Simulation summary

With r2SCAN meta-GGA, we obtain for a Zn atom (bonded to 4 O at 1.91 to 2.03 Å) in amorphous InZnO_x (In/Zn = 1/5) (defect-free, melt-quenched sample 2) (remark: such values missed their lab check; a learned potential made the glass; the sign means little, as η is near 1) a quadrupole coupling C_Q of ⁶⁷Zn of 18.3 MHz and a field-gradient asymmetry η of 0.92.
Calculations on a Zn atom (bonded to 4 O; 3.82 Å from the defect) (the lower in coupling of 2 such) at an O vacancy holding two H (charge 0; as two H on metals; the missing O was bonded to 2 In, 1 Ga and 1 Zn; nearest metals Ga at 1.7 Å, Zn at 2.0 Å, In at 2.2 Å, In at 2.6 Å and Zn at 3.3 Å) in amorphous phase of InGaZnO4 (3 K/ps quench) with HSE06 on r2SCAN geometries (remark: such values missed their lab check; a learned potential made the glass) yield a quadrupole coupling C_Q of ⁶⁷Zn of -16.9 MHz.
Calculations on a Zn atom (bonded to 4 O at 1.93 to 2.05 Å) (the higher in coupling of 2 such) in a-In–Ga–Zn–O with cation ratio In:Ga:Zn = 1:3:2 (defect-free, melt-quenched sample 2) with r2SCAN with semicore states (remark: such values missed their lab check; a learned potential made the glass) yield a quadrupole coupling C_Q of ⁶⁷Zn of 25.8 MHz.
Calculations on a Zn atom (bonded to 4 O at 1.91 to 2.02 Å) in a-In–Ga–Zn–O with cation ratio In:Ga:Zn = 5:1:6 (defect-free, melt-quenched sample 2) with r2SCAN with semicore states (remark: such values missed their lab check; a learned potential made the glass) yield a quadrupole coupling C_Q of ⁶⁷Zn of 24.8 MHz.
With r2SCAN meta-GGA, we obtain for a Zn atom (bonded to 4 O; 3.18 Å from the defect) at interstitial H (charge -1; as a hydroxyl; nearest metals Zn at 2.4 Å, In at 2.5 Å, Zn at 2.6 Å, In at 2.6 Å and Zn at 2.8 Å) in amorphous In-Zn oxide (In:Zn = 1:3) (remark: such values missed their lab check; a learned potential made the glass; metals trap two of the electrons, and in HSE06 such forms are almost never as stable as charge +1; includes a lasting rearrangement of the glass) a quadrupole coupling C_Q of ⁶⁷Zn of 9.9 MHz and a field-gradient asymmetry η of 0.57.
With HSE06 on r2SCAN geometries, we obtain for a Zn atom (bonded to 4 O; 3.12 Å from the defect) at an O vacancy holding two H (charge 0; as two H on metals; the missing O was bonded to 2 Ga and 1 Zn; nearest metals Ga at 1.8 Å, Zn at 1.9 Å, Ga at 2.2 Å, Zn at 3.2 Å and Ga at 3.2 Å) in amorphous GaZnO_x (Ga/Zn = 1/1) (remark: such values missed their lab check; a learned potential made the glass; the sign means little, as η is near 1) a quadrupole coupling C_Q of ⁶⁷Zn of -23.1 MHz.
Calculations on a Zn atom (bonded to 4 O at 1.86 to 2.15 Å) in a-In–Ga–Zn–O with cation ratio In:Ga:Zn = 1:3:6 (defect-free, melt-quenched sample 1) with LAK on r2SCAN geometries (remark: such values missed their lab check; a learned potential made the glass) yield a quadrupole coupling C_Q of ⁶⁷Zn of -27.8 MHz.
With HSE06 on r2SCAN geometries, we obtain for a Zn atom (bonded to 4 O; 3.37 Å from the defect) at interstitial H (charge +1; as a hydroxyl; nearest metals Zn at 2.4 Å, In at 2.7 Å, In at 2.7 Å, Zn at 2.8 Å and In at 2.9 Å) in amorphous InZnO_x (In/Zn = 2/1) (remark: such values missed their lab check; a learned potential made the glass; includes a lasting rearrangement of the glass; the sign means little, as η is near 1) a quadrupole coupling C_Q of ⁶⁷Zn of 20.9 MHz.
With HSE06 on r2SCAN geometries, we obtain for a Zn atom (bonded to 3 O; 3.10 Å from the defect) at an O vacancy (charge 0; the missing O was bonded to 1 In and 2 Ga; nearest metals Ga at 1.5 Å, Ga at 1.6 Å, In at 2.3 Å, Zn at 3.1 Å and Ga at 3.4 Å) in a-In–Ga–Zn–O with cation ratio In:Ga:Zn = 1:1:2 (remark: such values missed their lab check; a learned potential made the glass) a quadrupole coupling C_Q of ⁶⁷Zn of 53.3 MHz.
Calculations on a Zn atom (bonded to 4 O; 3.49 Å from the defect) at an O vacancy (charge 0; the missing O was bonded to 1 In, 1 Ga and 1 Zn; nearest metals Zn at 1.5 Å, Ga at 1.7 Å, In at 2.1 Å, Ga at 2.9 Å and Zn at 3.5 Å) in a-In–Ga–Zn–O with cation ratio In:Ga:Zn = 2:1:1 with LAK on r2SCAN geometries (remark: such values missed their lab check; a learned potential made the glass) yield a quadrupole coupling C_Q of ⁶⁷Zn of 22.9 MHz.
Calculations on a Zn atom (bonded to 4 O; 3.53 Å from the defect) at an O vacancy holding one H (charge -1; as H on metal; the missing O was bonded to 4 Zn; nearest metals Zn at 1.7 Å, Zn at 2.1 Å, Zn at 2.2 Å, Zn at 2.7 Å and Ga at 3.1 Å) in amorphous GaZnO_x (Ga/Zn = 1/5) with r2SCAN meta-GGA (remark: such values missed their lab check; a learned potential made the glass; it may ionize in a larger cell; metals trap two of the electrons, and in HSE06 such forms are almost never as stable as charge +1) yield a quadrupole coupling C_Q of ⁶⁷Zn of -21.0 MHz and a field-gradient asymmetry η of 0.52.
Calculations on a Zn atom (bonded to 4 O at 1.94 to 2.03 Å) in a-In–Ga–Zn–O with cation ratio In:Ga:Zn = 1:1:4 (defect-free, melt-quenched sample 3) with LAK on r2SCAN geometries (remark: such values missed their lab check; a learned potential made the glass) yield a quadrupole coupling C_Q of ⁶⁷Zn of -15.5 MHz.
Calculations on a Zn atom (bonded to 4 O; 3.84 Å from the defect) at an O vacancy holding one H (charge -1; as H on metal; the missing O was bonded to 2 In and 2 Ga; nearest metals Ga at 2.0 Å, In at 2.1 Å, In at 2.2 Å, Ga at 2.2 Å and In at 3.5 Å) in a-In–Ga–Zn–O with cation ratio In:Ga:Zn = 3:2:1 with r2SCAN meta-GGA (remark: such values missed their lab check; a learned potential made the glass; metals trap two of the electrons, and in HSE06 such forms are almost never as stable as charge +1) yield a quadrupole coupling C_Q of ⁶⁷Zn of 22.7 MHz and a field-gradient asymmetry η of 0.70.
With HSE06 on r2SCAN geometries, we obtain for a Zn atom (neighbours O at 1.90, 1.97, 1.99 and 2.20 Å; nearest metal Zn at 2.91 Å; 2.77 Å from the defect) at an O vacancy (charge +2; the missing O was bonded to 2 In and 1 Zn; nearest metals In at 2.0 Å, In at 2.1 Å, Zn at 2.8 Å, Zn at 3.3 Å and Zn at 3.5 Å) in amorphous InZnO_x (In/Zn = 1/1) (remark: such values missed their lab check; a learned potential made the glass) a quadrupole coupling C_Q of ⁶⁷Zn of 19.8 MHz and a field-gradient asymmetry η of 0.55.
Calculations on a Zn atom (bonded to 5 O; 2.98 Å from the defect) at an O vacancy holding one H (charge +1; as H on metal; the missing O was bonded to 3 Ga; nearest metals Ga at 1.8 Å, Ga at 2.0 Å, Ga at 2.3 Å, Zn at 3.2 Å and Ga at 3.3 Å) in amorphous Ga-Zn oxide (Ga:Zn = 2:1) with HSE06 on r2SCAN geometries (remark: such values missed their lab check; a learned potential made the glass) yield a quadrupole coupling C_Q of ⁶⁷Zn of -17.7 MHz.
With r2SCAN with semicore states, we obtain for a Zn atom (bonded to 5 O at 1.91 to 2.34 Å) in amorphous In-Ga-Zn oxide (In:Ga:Zn = 2:1:2) (defect-free, quenched sample 3) (remark: such values missed their lab check; a learned potential made the glass) a quadrupole coupling C_Q of ⁶⁷Zn of -23.7 MHz.